According to ωB97X, Al4PAs3 (space group I-42m) has a calculated Eg (direct) of 6.434 eV. At the QSGW level, LiSrP (space group P-6m2) shows a calculated Eg (direct) of 2.259 eV. At the GW (G0W0@HSE06) level, SrAl2S4 (strontium thioaluminate) (space group I422) shows a calculated Eg (direct) of 5.720 eV. According to DD-RSH-CAM+SOC, Pb2Ge2SeSTe2 (space group Pm) (remark: doubtful: the cells may differ in a second way, such as a distortion that only some of them made, so their differences needn't come from the stated change) has a calculated Eg (direct) of 0.969 eV. According to r2SCANh, SnSi3 (space group P3m1) (-3% [0001] uniaxial strain, lateral dimensions fixed) (remark: doubtful) has a calculated Eg (direct) of 0.657 eV. At the HSE06 level, AlPO4 (aluminium phosphate) (space group I-4) shows a calculated Eg (direct) of 7.659 eV. At the HSE06 level, CaBi2HfO6 (space group R3) ((0001)-plane biaxial strain: -3.6%) shows a calculated Eg (direct) of 4.325 eV and an average in-plane stress (tensile positive) of -7.971 GPa. At the optB88-vdW level, Pb4SSe3 (space group Pmmm) shows a calculated Eg (direct) of 0.354 eV. At the HISS level, TlGa3Al2N6 (space group P3m1) shows a calculated Eg (direct) of 1.845 eV and a directional harmonic mean hole mass ⟨1/mh*⟩⁻¹ of 0.810 m_0. At the GW (G0W0@HSE06) level, stannite-type Cu2CdGeTe4 (uniaxial [001] strain of +0.8%) shows a calculated Eg (direct) of 0.653 eV. At the PBEsol+D3(BJ) level, Cs2K2Mg4SbAs3 (space group I4mm) ((001)-plane biaxial strain: -0.75%) shows a calculated Eg (direct) of 1.326 eV. According to B3PW91, Cs2PdH4 (space group P42/mnm) (+2.4% uniaxial strain along [001]) has a calculated Eg (direct) of 4.586 eV. According to HSE06, Rb2PdF2Br2 (space group Pmm2) (on the lattice of Rb2PdF2Cl2) has a calculated Eg (direct) of 2.652 eV. At the LDA level, CsMgSbBr6 (space group P312) shows a calculated Eg (direct) of 3.029 eV. At the HSE06 level, CsAuF6 (space group R-3) (-2% biaxial strain in the (10-10) plane) shows a calculated Eg (direct) of 4.516 eV. At the M06-SX level, α-CdSO4 (space group Pmn21) (at 4 GPa) shows a calculated Eg (direct) of 6.494 eV. According to HSE06+D3, ZrTiSnSe6 (space group P3m1) (+1.5% [0001] uniaxial strain, lateral dimensions fixed) has a calculated Eg (direct) of 0.923 eV, a strain energy of 0.282 meV per atom and a tension-positive uniaxial stress of 0.297 GPa. At the PBEsol+D3 level, RbMgBi (space group P4/nmm) shows a calculated Eg (direct) of 0.528 eV. At the B1WC level, BGaAl3As5 (space group Imm2) shows a calculated Eg (direct) of 1.635 eV. According to DD-r2SCANH, AgMgBO3 (space group P-1) has a calculated Eg (direct) of 4.522 eV. According to PBE0, ScGaAlN3 (space group I4mm) (+1.6% [001] uniaxial strain, lateral dimensions fixed) has a calculated Eg (direct) of 2.775 eV. At the HSE06 level, Al2NP (space group Pmn21) ((001)-plane biaxial strain: +1.5%) shows a calculated Eg (direct) of 1.065 eV. According to RS-DDH, HgZn7S8 (space group P3m1) has a calculated Eg (direct) of 2.260 eV. At the HSE06 level, ZnHfN2 (space group P3m1) (uniaxial [0001] strain of +1.5%) shows a calculated Eg (direct) of 3.500 eV.